Calculated properties

Within HSE06, cubic RaTe in Fm-3m is found to have a theoretical least direct gap of 2.85 eV.